{"compound": "supported 3-atom In cluster on hydroxylated m-HfO2(-111) bearing 2.3 terminal and 2.3 bridging OH groups per square nanometre", "system": "unreacted with the surface", "method": "r2SCAN+rVV10", "remark": "this method missed its lab check", "energy of the heaped or upright form less the flat-lying form [eV]": 0.34}
{"compound": "the reaction Al(acac)(CH3)* → Al(CH3)* + acac* on Al/Ru-terminated RuAl(110)", "system": "acac: acetylacetonate", "method": "harmonic transition-state theory on RPBE//rev-vdW-DF2", "remark": "DFT didn't follow the whole path", "log10 of the forward rate constant in s⁻¹ (200 °C)": 7.1, "log10 of the forward rate constant in s⁻¹ (300 °C)": 8.3, "log10 of the forward rate constant in s⁻¹ (400 °C)": 9.2, "log10 of the backward rate constant in s⁻¹ (300 °C, per site at unit coverages)": 10.0}
{"compound": "a-In-Ga-O (cation ratio In:Ga = 1:5)", "system": "O atom (neighbours Ga at 1.82 Å (which has 4 O), Ga at 1.85 Å (4 O), Ga at 1.91 Å (4 O); 2.44 Å from the defect) at an O vacancy (charge +2; the missing O was bonded to 3 Ga; nearest metals Ga at 2.1 Å, Ga at 2.4 Å, Ga at 3.0 Å, Ga at 3.1 Å and Ga at 3.6 Å)", "method": "r2SCAN ΔSCF", "remark": "not checked against measurements; a learned potential made the glass; includes a lasting rearrangement of the glass; without the cell's charged background, about 0.2 eV higher per unit of positive charge", "core-level O 1s binding-energy shift (relative to its element's mean in the defect-free film) [eV]": 0.82}
{"compound": "atomic I adsorbed on Si-terminated tetragonal MoSi2(112) precovered with 6.5 I per nm²", "system": "1.24 nm² cell", "method": "optB88-vdW//rev-vdW-DF2", "remark": "the same calculation in rev-vdW-DF2 missed its lab check on clean surfaces; the surface itself rearranges; the layer rearranges into a higher form than its reference, and a lower one may exist; the layer has a lower arrangement that the search missed", "adsorption energy (negative if bound) [eV]": -1.83, "change in adsorption energy from the clean surface (positive if weaker) [eV]": 0.90}
{"compound": "In2O3 in non-crystalline form", "system": "one H2 molecule, at one cell's bottleneck, in a ring of 3 In and 3 O atoms, centred 1.81 Å from the nearest atom of the undisturbed glass, closest contact H to O 1.71 Å", "method": "r2SCAN+rVV10", "remark": "not checked against measurements; a learned potential made the glass; for the intact gas, which may also react with the glass; the barrier is only a lower bound for its path", "barrier to permeation (highest point of the easiest path through the glass, relative to the free gas) [eV]": 2.40, "barrier to diffusion (highest point of the easiest path through the glass, relative to the lowest site) [eV]": 1.86, "zero-point correction to the barrier to permeation [eV]": 0.21}
{"compound": "gas-phase dissociative ionization e⁻ + SnCl2(PMe3) → SnCl2 + PMe3⁺ + 2 e⁻", "method": "CCSD(T)//ωB97X-D3(BJ)", "remark": "not checked against measurements", "thermochemical threshold energy at 0 K [eV]": 8.92}
{"compound": "amorphous oxide with a metal composition of In:Ga:Zn = 10:1:1", "system": "O atom (bonded to 3 In; 3.10 Å from the defect) at interstitial H (charge +1; as a hydroxyl; nearest metals In at 2.8 Å, Zn at 2.8 Å, In at 2.9 Å, Ga at 3.4 Å and In at 3.7 Å)", "method": "LAK on r2SCAN geometries", "remark": "such values missed their lab check; a learned potential made the glass; includes a lasting rearrangement of the glass; the sign means little, as η is near 1", "quadrupole coupling C_Q of ¹⁷O [MHz]": 4.30}
{"compound": "bare Cu(111)", "system": "band of the symmetric Mo-O stretch of O bonded to Cu and Mo (one mode per cell) at the reacting site after the step MoO2Cl2 → MoO2Cl* + Cl*, 0.9 nm² cell", "method": "GGA-PBEsol", "remark": "not checked against measurements; the product may have lower forms", "infrared intensity (per cell, field normal to the surface) [km/mol]": 3.0}
{"compound": "the gas-phase dissociative electron attachment e⁻ + MnCp(C2Me2)(CO) → Mn(C2Me2)(CO)⁻ + Cp", "system": "C2Me2: 2-butyne", "method": "r2SCAN-D4//ωB97X-D3(BJ)", "remark": "not checked against measurements; a ground state's spin is unsure", "thermochemical threshold energy at 0 K [eV]": 2.34}
{"compound": "β-Ga2O3", "space_group": "C2/m", "system": "Bi on Ga's site, octahedral Ga site, neutral", "method": "r²SCAN", "distance from Bi to O (the nearest O) [Å]": 2.23, "stretching force constant between Bi and O (the nearest O) [eV/Å²]": 7.1, "distance from Bi to O (the 2nd to 3rd nearest O) [Å]": 2.25, "stretching force constant between Bi and O (the 2nd to 3rd nearest O) [eV/Å²]": 6.7, "distance from Bi to O (the 4th nearest O) [Å]": 2.32, "stretching force constant between Bi and O (the 4th nearest O) [eV/Å²]": 3.8}
{"compound": "Ni/Os(0001) (single adatom, B step, triangular microfacet)", "method": "transition-state theory on PBEsol with r2SCAN+rVV10's prefactor", "remark": "the same calculation in r2SCAN+rVV10 missed its lab check on barriers", "rate per path of descending the step by a hop (25 °C) [s⁻¹]": 32000, "rate per path of descending the step by a hop (100 °C) [s⁻¹]": 1.2e+06, "rate per path of descending the step by a hop (250 °C) [s⁻¹]": 7.9e+07, "rate per path of descending the step by a hop (400 °C) [s⁻¹]": 7.9e+08}
{"compound": "transition state of the gas-phase protolysis Si(CH3)(N(CH3)2)(NH2)2 + NH3 → Si(N(CH3)2)(NH2)3 + CH4", "system": "on the singlet surface", "method": "ωB97X-D3(BJ)", "Si-C distance (breaking bond) [Å]": 2.39, "Si-C Mayer bond order (breaking bond)": 0.53, "H-N distance (breaking bond) [Å]": 1.17, "H-N Mayer bond order (breaking bond)": 0.56, "Si-N distance (forming bond) [Å]": 1.86, "Si-N Mayer bond order (forming bond)": 0.73}
{"compound": "single In atom adsorbed at an A-type, square-microfaceted step of Zn(0001)", "method": "GGA-PBEsol", "remark": "the same calculation in r2SCAN+rVV10 missed its lab check on metal adatoms", "adsorption energy at the step's foot, from the free atom (negative if bound) [eV]": -2.721}
{"compound": "Y_i in amorphous W36Si14N50", "system": "atom relaxed after insertion at the largest voids, unweighted mean over sites", "method": "r²SCAN", "remark": "not checked against measurements; a learned potential made the glass; an estimate, as the glass settled further at some sites", "solution energy (against bulk Y) [eV]": -2.99}
{"compound": "clean (111)-oriented Cu2O surface", "system": "surface Cu atom (bonded to O; 3.2 Å below the adsorbate-free surface's top heavy atom; one of 6 alike) beside reacted AlMe3 (split into CH3Al (on O), CH3 (on O) and CH3CuO (with CuO from the slab, with no bond to the surface)), adsorbed at a surface density of 0.81 × 10¹⁴ per cm²", "method": "r2SCAN ΔSCF on r2SCAN+rVV10 geometries", "remark": "its lab check passed, but had no case like this; another termination may be more stable; the surface is metastable, as it has a lower form; includes a rearrangement of the slab; other products may be lower; less sure for a transition metal in a compound", "core-level Cu 2p3/2 binding-energy shift (relative to the substrate's own line) [eV]": -0.06, "initial-state part of the Cu 2p3/2 shift (relative to the substrate's own line) [eV]": -0.14, "final-state (screening) part of the Cu 2p3/2 shift (relative to the substrate's own line) [eV]": 0.08}
{"compound": "*HfI → *Hf + *I on the mixed Hf/N-terminated HfN(100) surface", "method": "r2SCAN+rVV10//rev-vdW-DF2", "remark": "the same calculation in rev-vdW-DF2 missed its lab check", "activation barrier from the adsorbed reactant [eV]": 0.49}
{"compound": "a-Ga-Zn-O (cation ratio Ga:Zn = 5:1)", "system": "O atom (neighbours Ga at 1.90 Å (which has 4 O), Ga at 1.94 Å (4 O), Zn at 2.00 Å (4 O), Zn at 2.22 Å (4 O); 2.38 Å from the defect) at an O vacancy with one H 2.4 Å away (charge -1; as H on metal; the missing O was bonded to 3 Ga; the metals nearest to the vacant site are Ga at 1.5 Å, Ga at 1.7 Å, Ga at 2.1 Å, Ga at 3.1 Å and Zn at 3.4 Å)", "method": "HSE06 on r2SCAN geometries", "remark": "such values missed their lab check; a learned potential made the glass; metals trap two of the electrons", "quadrupole coupling C_Q of ¹⁷O [MHz]": 3.77, "field-gradient asymmetry η": 0.51}
{"compound": "α-cristobalite SiO2(101) with a single-silanol density of 4.9 nm⁻²", "system": "band of the symmetric N-C stretch of CH2 bonded to C and N (mixed with the rock of CH3 bonded to C; C-C stretch of CH3 bonded to C; one mode per cell) at the reacting site after the step O-H* + Hf(NEt2)4 → O-Hf(NEt2)3* + HNEt2, cell covering 1.6 square nanometres", "method": "GGA-PBEsol", "remark": "not checked against measurements; the product may have lower forms", "infrared intensity (per cell, field normal to the surface) [km/mol]": 0.3}
{"compound": "amorphous Si28B6P4O75 (BPSG, 3 B : 2 P : 14 Si)", "system": "reaction Si-O + CH3OH → Si-OCH3 + H-O of one molecule with one Si-O bond, for one representative 1.62 Å Si–O bond, attacked Si coordinated by 4 O, leaving O by 2 Si, Si–O–Si angle 143°", "method": "rev-vdW-DF2 on r2SCAN+rVV10 geometries", "remark": "barely checked against measurements; the glass is a bond-switching model; probably about 0.2 eV too low, to judge by coupled cluster on molecules", "transition-state energy (relative to the free gas and the empty glass) [eV]": 1.68, "activation barrier (from the molecule's lowest state beside the bond) [eV]": 1.45}
{"compound": "rutile titanium dioxide", "system": "Ru replacing Ti, spin-polarized, total moment 1 μB at charge state -1 and 0 μB at charge state -2", "method": "HSE", "remark": "depends on the cell's size; such values missed their lab check", "relaxation energy (charge -1, from the geometry of charge -2) [eV]": 0.56, "Huang Rhys factor (charge -1, from the geometry of charge -2)": 12, "effective phonon energy (charge -1, along the -1/-2 configuration coordinate) [meV]": 34, "relaxation energy (charge -2, from the geometry of charge -1) [eV]": 0.52, "Huang Rhys factor (charge -2, from the geometry of charge -1)": 11, "effective phonon energy (charge -2, along the -1/-2 configuration coordinate) [meV]": 33}
{"compound": "CoAl", "space_group": "Pm-3m", "system": "under a constant hydrostatic tension of 2 GPa, in tension along [111], other stresses relaxed, stress and strain counted from the hydrostatic state", "method": "r²SCAN", "remark": "run without spin, though a magnetic state lies lower at the highest stress", "transverse strain (along [1-10], at 1% tensile strain) [%]": -0.2, "transverse strain (along [1-10], at 2.5% tensile strain) [%]": -0.4, "transverse strain (along [1-10], at 5% tensile strain) [%]": -0.9, "transverse strain (along [1-10], at 7.5% tensile strain) [%]": -1.3, "transverse strain (along [1-10], at 10% tensile strain) [%]": -1.7, "transverse strain (along [1-10], at 12.5% tensile strain) [%]": -2.2}
{"compound": "the transition state of the gas-phase protolysis ZrF4 + CH3CH(CH3)OH → Zr(CH3CH(CH3)O)F3 + HF", "system": "singlet path", "method": "ωB97X-D3(BJ)", "H-F distance (forming bond) [Å]": 1.07, "H-F Mayer bond order (forming bond)": 0.61}
{"compound": "m-zirconia", "system": "Hf–Ge defect pair (Hf_Zr–Ge_Zr), charge -1, spin 1/2, about C1 symmetry, nucleus: O with 3 Zr at 2.10 to 2.21 Å, 2.46 Å from the atom with the most spin", "method": "HSE", "remark": "this charge is never the stable one", "net p spin on the atom (in its PAW sphere) [electrons]": 0.038}
{"compound": "molybdite (molybdenum trioxide)", "system": "Br replacing O, substitutional on Wyckoff letter c (multiplicity 4), molybdenum coordination number 1, mean neighbour distance 1.67 Å", "method": "DD-RSH-CAM", "remark": "a lower state may be missing; the carriers may be the host's own; a charge may not be stable; this method missed its lab check on levels", "zero phonon line (hole capture at charge 0) [eV]": 2.91, "relaxation energy (hole capture at charge 0) [eV]": 0.71, "mean phonon energy (hole capture at charge 0) [meV]": 83, "lower bound on the Huang Rhys factor (hole capture at charge 0)": 8.5, "classical barrier to nonradiative capture (hole capture at charge 0) [eV]": 1.72, "emission peak if radiative (hole capture at charge 0) [eV]": 2.20}
{"compound": "CH3CH2I* → C2H5* + I* on Rh(111) already carrying 9.9 × 10¹⁴ F adatoms/cm²", "system": "1.01 nm² of surface per periodic cell", "method": "harmonic transition-state theory on rev-vdW-DF2", "remark": "this method missed its lab check on clean surfaces' barriers; any barrier to entering the layer is left out", "log10 of the reaction probability per collision from the gas (300 °C, if the layer doesn't block it)": 0.0}
{"compound": "fully passivated Ge(100)-2×1 with one SH on each dimer atom along one side of the row and one H on each along the other", "system": "band of the Ge-S stretch of SH bonded to Ge (2 modes per cell) at the reacting site before the step S-H* + SiMe3(NMe2) → S-SiMe3* + HNMe2, cell covering 1.3 square nanometres", "method": "GGA-PBEsol", "remark": "not checked against measurements; rough, from few k-points", "infrared intensity (per cell, summed over both in-plane directions) [km/mol]": 12}
{"compound": "aqueous oxidation of the Si-P bond of Si(OH)3-PH2 (a cluster model of phosphorus-doped silicon) by peracetic acid", "system": "with 3 extra water molecules treated explicitly, 1 mol L⁻¹ etchant, oxidation via a multistep mechanism", "method": "ωB97M-V/C-PCM//B3LYP-D4", "remark": "this method missed its lab check; B3LYP-D4 and ωB97M-V disagree, so the saddle may be misplaced", "Gibbs energy barrier at 25 °C (largest rise from the reactants or any minimum reached first) [kJ/mol]": 89.6, "log10 of the Eyring rate per bond in s⁻¹ (25 °C, 1 mol/L of etchant)": -2.9}
{"compound": "an O dangling bond (backed by one Si) with added CH3 near the interface of SiO2 on the polar faces of 4H-SiC", "system": "3.3 Å into the amorphous SiO2 from interface 1, the Si face, (0001), of 4H-SiC against SiO2", "method": "r²SCAN", "remark": "one site in one model; the site was built around H, so may be tight; a lower structure may be missing; not checked against measurements", "passivation reaction energy (negative if exothermic) exchanging atoms with graphite and H2 molecules (Fermi level at mid-gap of 4H-SiC) [eV]": -1.35, "passivation reaction energy (negative if exothermic) from CH4, releasing 1/2 H2 (Fermi level at mid-gap of 4H-SiC) [eV]": -0.11}
{"compound": "an N vacancy with added 2 H near the interface of Si3N4 on Si(001)", "system": "3.7 Å into the amorphous Si3N4 from interface 1", "method": "r²SCAN", "remark": "one site in one model; shallow levels aren't counted; the passivant doesn't stay bonded at the defect; the defect moves or rebonds away from this site", "stable charge with the Fermi level at the VBM of Si [e]": 1, "stable charge with the Fermi level at the CBM of Si [e]": -1}
{"compound": "MoOCl3 adsorbed on Mo(110) precovered with 3.6 C2H5 per nm²", "system": "1.12 nm² cell", "method": "optB88-vdW//rev-vdW-DF2", "remark": "the same calculation in rev-vdW-DF2 missed its lab check on clean surfaces; it may split as it lands; an adsorbed state may be short-lived", "change in adsorption energy from the clean surface (positive if weaker) [eV]": 0.75}
{"compound": "4H-silicon carbide", "space_group": "P63mc", "system": "vanadium replacing Si paired with Sc replacing Si, 4H polytype, charge -1, spin 1/2, on the quasi-cubic site of Si and the quasi-cubic site of Si, about C1 symmetry, nucleus: Si with 4 C at 1.86 to 1.89 Å, 3.07 Å from the atom with the most spin, mean of 2 alike", "method": "HSE", "remark": "the isotropic part lacks core polarization", "isotropic ²⁹Si hyperfine coupling a [MHz]": -24.6, "axial ²⁹Si hyperfine coupling b (A∥ = a + 2b) [MHz]": -1.61}
{"compound": "Mn_6/F-TiN(111) (full F layer on the next N sites)", "system": "lowest-energy non-flat-lying structure", "method": "r2SCAN+rVV10", "remark": "an idealized termination", "shortest Mn-Mn distance within the cluster [Å]": 2.59, "shortest distance to a surface F atom [Å]": 2.09, "net Bader charge on the cluster [e]": 0.99, "net Hirshfeld spin moment on the cluster [μB]": 1.2, "adhesion energy against the free cluster frozen in this shape (positive if bound) [eV]": 1.75}